DFT (r2SCAN) run on AuAl2 in Fm-3m, Ga on Au's site (remark: not checked against measurements) finished: solution energy (against bulk Ga and bulk Au) = 1.30 eV
r2SCAN+rVV10 on rescaled r2SCAN geometries run on cobalt monoaluminide (CoAl) in Pm-3m, #221, V_Co–Br complex, 8 Al and 6 Co around the Br atom, energy to form the vacancy counted, Br2 gas as the Br source, removed Co placed in a pure Co reservoir (remark: not checked against measurements; run without spin, though r2SCAN would give the crystal moments) finished: solution energy (without zero-point energy) = 5.96 eV, solution energy (with zero-point energy from r2SCAN) = 5.98 eV
r2SCAN+rVV10 on rescaled r2SCAN geometries run on Nb4N3 in I4/mmm, interstitial O, most stable site, O taken from O2 gas (remark: not checked against measurements; the lowest interstitial has a host atom off its site, which may take a high barrier to reach; in the undisturbed crystal it would dissolve less, bind to vacancies more strongly and perhaps move faster) finished: solution energy (without zero-point energy) = -2.78 eV, solution energy (with zero-point energy from r2SCAN) = -2.76 eV
PBEsol on rescaled r2SCAN geometries run on niobium subnitride (Nb2N) in P-31m, #162, V_Nb–Cl complex, Cl with 5 Nb and 4 N neighbors, including Nb vacancy formation, chemical potentials from gaseous Cl2 for Cl and the pure element for Nb (remark: not checked against measurements) finished: solution energy (without zero-point energy) = 3.00 eV, solution energy (with zero-point energy from r2SCAN) = 3.03 eV
r2SCAN+rVV10 on rescaled r2SCAN geometries run on tantalum disilicide (TaSi2) in P6_222, #180, O_i center, ground-state site, O source gas: O2 (remark: not checked against measurements) finished: solution energy (without zero-point energy) = -0.18 eV, solution energy (with zero-point energy from r2SCAN) = -0.14 eV
r2SCAN+rVV10 on rescaled r2SCAN geometries run on intermetallic IrAl in Pm-3m, #221, Br_i center, ground-state site, Br source gas: Br2 (remark: not checked against measurements; the real crystal is probably full of vacancies, unlike this ideal one; the small cell strains the interstitial, raising its energy) finished: solution energy (without zero-point energy) = 11.01 eV, solution energy (with zero-point energy from r2SCAN) = 11.06 eV
r2SCAN+rVV10 on r2SCAN geometries run on added Co atom in a-Zr2Al2O7, net charge -1, Fermi energy at midgap, cell average over ground-state sites (remark: not checked against measurements; a learned potential made the glass) finished: solution energy (against bulk Co) = 3.77 eV, solution energy (against a free Co atom) = -1.13 eV
RPBE on rescaled r2SCAN geometries run on elemental tantalum (Ta) in P4_2/mnm, #136, B_i center, energetically preferred site, surrounded by 7 Ta, B chemical potential set by rhombohedral α-B (remark: the same calculation in r2SCAN missed its lab check on heats of solution) finished: solution energy (without zero-point energy) = -0.37 eV
RPBE on rescaled r2SCAN geometries run on TiAlN2 (titanium aluminum nitride) in I4_1/amd, #141, V_Al–C complex, C coordinated to 1 N, host N displaced off-site, vacancy formation energy included, C referenced to diamond and removed Al to elemental Al (remark: not checked against measurements; a site further from the vacancy may bind it more) finished: solution energy (without zero-point energy) = 5.20 eV
DFT (r2SCAN) run on platinum (Pt) in Fm-3m, #225, bound vacancy–helium pair, He coordinated by 12 Pt, vacancy formation energy included, referenced to He gas (remark: not checked against measurements; run without spin, though r2SCAN would give the crystal moments) finished: solution energy (without zero-point energy) = 1.81 eV, solution energy (with zero-point energy) = 1.90 eV
r2SCAN+rVV10 run on amorphous TiSi2O6, one CO molecule, at one cell's lowest site, centred 2.5 Å from the nearest atom of the undisturbed glass, closest contact C to Ti 2.41 Å (remark: not checked against measurements; a learned potential made the glass; bonds of the glass change; counted from a lower form of the glass) finished: solution energy (from the free gas, negative if bound) = -0.46 eV, zero-point correction to the solution energy = 0.07 eV
PBEsol on r2SCAN geometries run on titanium disilicide (TiSi2) in Cmcm, #63, Ca_Ti center, Δμi ≤ 0 and vacancy E_f ≥ 0 as the only bounds on the rich limits, no limits from other compounds (remark: not checked against measurements) finished: solution energy (Ti-rich, Ca from bulk Ca) = 2.44 eV, solution energy (Si-rich, Ca from bulk Ca) = 0.42 eV
RPBE on r2SCAN geometries run on TaN in P-62m, Au on Ta's site, the lowest of the inequivalent sites, rich limits set by the pure elements or spontaneous vacancies, ignoring other compounds (remark: not checked against measurements; may not be converged with the cell's size) finished: solution energy (Ta-rich, Au from bulk Au) = 4.82 eV, solution energy (N-rich, Au from bulk Au) = 2.85 eV
DD-PBE0 on r2SCAN geometries run on extra Ag atom in organosilicate glass (SiCOH), CH2 bridge fraction 25%, total cell charge 0, mean over cells of the lowest-energy site (remark: not checked against measurements; the glass is a bond-switching model) finished: solution energy (against a free Ag atom) = 0.07 eV
PBEsol on r2SCAN geometries run on Ni3Si in Pm-3m, K on Ni's site (remark: not checked against measurements) finished: solution energy (against bulk K and bulk Ni) = 6.81 eV
r2SCAN+rVV10 on r2SCAN geometries run on added La atom in a-La2Si2O7, net charge +1, Fermi energy at midgap, cell average over ground-state sites (remark: not checked against measurements; a learned potential made the glass) finished: solution energy (against bulk La) = -2.51 eV, solution energy (against a free La atom) = -6.73 eV
RPBE on r2SCAN geometries run on nickel monoaluminide (NiAl) in Pm-3m, #221, Cd_Ni center, Δμi ≤ 0 and vacancy E_f ≥ 0 as the only bounds on the rich limits, no limits from other compounds (remark: not checked against measurements) finished: solution energy (Ni-rich, Cd from bulk Cd) = 2.65 eV, solution energy (Al-rich, Cd from bulk Cd) = 1.61 eV
DD-PBE0 on r2SCAN geometries run on added Rh atom in a-AlN, net charge +1, Fermi energy at midgap, cell average over ground-state sites (remark: not checked against measurements; a learned potential made the glass; the glass settled further in some cells) finished: solution energy (against a free Rh atom) = -3.00 eV
PBEsol on r2SCAN geometries run on zirconium(III) nitride (ZrN) in Fm-3m, #225, Cd_N center, Δμi ≤ 0 and vacancy E_f ≥ 0 as the only bounds on the rich limits, no limits from other compounds (remark: not checked against measurements) finished: solution energy (Zr-rich, Cd from bulk Cd) = 6.12 eV, solution energy (N-rich, Cd from bulk Cd) = 9.10 eV
HSE06 on r2SCAN geometries run on added Zn atom in a-Zn2SiO4, net charge +2, Fermi energy at midgap, cell average over ground-state sites (remark: not checked against measurements; a learned potential made the glass) finished: solution energy (against a free Zn atom) = -2.73 eV
DFT (r2SCAN) run on tungsten monocarbide (WC) in P-6m2, #187, Cd_W center, Δμi ≤ 0 and vacancy E_f ≥ 0 as the only bounds on the rich limits, no limits from other compounds (remark: not checked against measurements) finished: solution energy (W-rich, Cd from bulk Cd) = 6.15 eV, solution energy (C-rich, Cd from bulk Cd) = 5.69 eV
DFT (r2SCAN) run on hafnium diboride (HfB2) in P6/mmm, #191, Zn_i center (remark: not checked against measurements; may not be converged with the cell's size; it pushes an atom of B off its site) finished: solution energy (against bulk Zn) = 8.48 eV
DFT (r2SCAN) run on interstitial Mn atom in organosilicate glass (SiCOH) with CH3:Si = 1:1, net charge +1, Fermi energy at midgap, cell average over ground-state sites (remark: not checked against measurements; the glass is a bond-switching model) finished: solution energy (against bulk Mn) = 2.40 eV, solution energy (against a free Mn atom) = -0.83 eV
RPBE on r2SCAN geometries run on dipalladium silicide (Pd2Si) in P-62m, #189, Ta_Si center, energetically preferred site among the inequivalent ones (remark: not checked against measurements) finished: solution energy (against bulk Ta and bulk Si) = 1.66 eV